FeCo₄Pd₂Pt₃ (space group Pmm2, no. 25), at 5 GPa; DFT (PBEsol); DOS within ~0.2 eV of EF: 1.055 states/eV per atom; spin polarization ratio near the Fermi energy: -65.19 %; largest local spin magnetic moment μ_spin: 2.876 Bohr magnetons
Ti₄N₃SO (space group Cm, no. 8), +1.6% biaxial strain in the (001) plane; DFT (PBEsol); DOS within ~0.2 eV of EF: 0.417 states/eV per atom; E_strain: 7.182 meV per atom; mean in-plane stress σ∥ (positive = tensile): 6.255 GPa
Zr₄O₂SbS (space group P6̄m2, no. 187); DFT (PBEsol); DOS within ~0.2 eV of EF: 0.488 states/eV per atom
U₂Pt₂Sn (space group P4/mbm, no. 127), +4.5% shear strain between [100] and [001]; DFT (PBEsol); DOS within ~0.2 eV of EF: 2.681 states/eV per atom; spin polarization ratio near the Fermi energy: 74.82 %; largest local spin magnetic moment μ_spin: 1.617 Bohr magnetons; E_strain: 5.192 meV per atom; tangential stress: 1.781 GPa
Fe₆PtPd (space group Fm3̄m, no. 225); PBEsol+SOC; DOS within ~0.2 eV of EF: 1.074 states/eV per atom; largest local spin magnetic moment μ_spin: 2.610 Bohr magnetons; largest absolute orbital contribution to an atom's magnetic moment: 0.072 Bohr magnetons
Ni₂Pd₄Ge₃ (space group Amm2, no. 38), -2% biaxial strain in the (001) plane; DFT (PBEsol); DOS within ~0.2 eV of EF: 0.321 states/eV per atom; E_strain: 5.065 meV per atom; mean in-plane stress σ∥ (positive = tensile): -2.784 GPa
BaIrPb (space group P4/nmm), at 8 GPa; optB86b-vdW; DOS within ~0.2 eV of EF: 0.711 states/eV per atom
Ti2Co (space group I4/mmm), +1.2% uniaxial strain along [110]; LDA (VWN); DOS within ~0.2 eV of EF: 0.958 states/eV per atom; average Fermi velocity: 2.590 10⁵ m/s; largest local spin magnetic moment μ_spin: 0.000 Bohr magnetons
Mn₅Ir₄ (space group I4/mmm, no. 139), at 3 GPa; vdW-DF-cx (remark: not the ground state; doubtful); DOS within ~0.2 eV of EF: 0.912 states/eV per atom; spin polarization ratio near the Fermi energy: 8.25 %; largest local spin magnetic moment μ_spin: 2.294 Bohr magnetons
CdAl₂HfO₆ (space group P6̄m2, no. 187), on the lattice of CdGa2HfO6; DFT-LDA; DOS within ~0.2 eV of EF: 0.097 states/eV per atom
C₂CuN₂Se₂ (space group C2/m, no. 12), at 2 GPa; DFT-LDA (remark: doubtful); DOS within ~0.2 eV of EF: 0.306 states/eV per atom; largest local spin magnetic moment μ_spin: 0.000 Bohr magnetons
PtNi₂Si (space group I4̄m2, no. 119); DFT-LDA; DOS within ~0.2 eV of EF: 0.656 states/eV per atom; average Fermi velocity: 3.625 10⁵ m/s